Al5 Co1 Y1 (P4/mmm), neutral yttrium vacancy, 28 atoms per supercell, pure elements as reference
functional: HSE06 hybrid DFT
remark: doubtful: it includes the strain energy of another functional's geometry
defect formation enthalpy ΔHf: 3.16 eV

MoCo5PtAl (Amm2), neutral Co-on-Mo antisite, 32-atom cell, from the pure elements
functional: HSE06 hybrid DFT
remark: doubtful: it includes the strain energy of another functional's geometry
defect formation enthalpy ΔHf: -2.65 eV

HgO (mercury(II) oxide) (C2/c), neutral hydrogen interstitial defect, 36-atom host supercell, Hg-rich regime
functional: rVV10
defect formation enthalpy ΔHf: -0.20 eV

Al6 Co1 Ge2 (P31m), neutral antisite aluminum on the germanium sublattice, 27 atoms per supercell, pure elements as reference
functional: vdW-DF2
remark: doubtful: it includes the strain energy of another functional's geometry
defect formation enthalpy ΔHf: -0.39 eV

Ta2O5 (tantala) (Cmmm), neutral potassium interstitial defect, 28 atoms per supercell, pure elements as reference
functional: vdW-DF3-opt1
remark: doubtful: it includes the strain energy of another functional's geometry
defect formation enthalpy ΔHf: -1.62 eV

C4 Cr1 Ti3 (R-3m), neutral carbon vacancy (next to 3 Cr and 3 Ti), 32 atoms per supercell, pure elements as reference
functional: PET-OMat-S (machine-learned potential)
defect formation enthalpy ΔHf: -0.40 eV

CaMgZn2Al (I-4m2), neutral Al vacancy, 25-atom cell, from the pure elements
functional: r2SCAN meta-GGA
defect formation enthalpy ΔHf: 1.51 eV

La2Mn3RhP4 (P-4m2), neutral P vacancy (next to 4 Mn), 30-atom cell, from the pure elements
functional: r2SCAN meta-GGA
remark: doubtful: the cells may be in different spin or electronic states, so their differences needn't come from the stated change
defect formation enthalpy ΔHf: 0.96 eV